DFT results

crystal	symmetry	method	result
tetragonal ZnInGaSe₄	#82	HSEsol	enthalpy of formation -0.75 eV atom⁻¹
orthorhombic CoAuSe₂Br₄	#43	r²SCAN+rVV10	mass density 5.92 g/cm^3; signed distance to the hull of all other phases (positive above) 63 meV per atom; E_coh per atom 2.78 eV atom⁻¹
rhombohedral Zr₃Te₃S₂	#166	r2SCAN meta-GGA	V/N 26.6 Å³ per atom
cubic Ni₃CoO₄	#221	r²SCAN+U	enthalpy of formation -1.23 eV atom⁻¹
monoclinic KB₅O₇(OH)₂	#14	r²SCAN+rVV10	enthalpy of formation -2.36 eV atom⁻¹
monoclinic Bi₂TcO₅	#12	HSE06 hybrid DFT	V/N 14.9 Å³ per atom
trigonal Al₄O₃(BO₃)₂	#165	r2SCAN meta-GGA	mass density 3.39 g/cm^3; signed distance to the hull of all other phases (positive above) 111 meV per atom; E_coh per atom 6.46 eV atom⁻¹
monoclinic Ge₂OsS₂	#14	r2SCAN meta-GGA	V/N 17.2 Å³ per atom
triclinic CoNbF₆	#2	r²SCAN+U	modulus of elasticity in shear 19.5 GPa; Young's modulus 44 GPa
orthorhombic USi	#62	r2SCAN meta-GGA	V/N 22.0 Å³ per atom
orthorhombic RbSn₂IF₄	#38	HSE06 hybrid DFT	magnetic moment per atom 0.00 μ_B/atom
rhombohedral KScTe₂	#166	HSE06 hybrid DFT	enthalpy of formation -1.45 eV atom⁻¹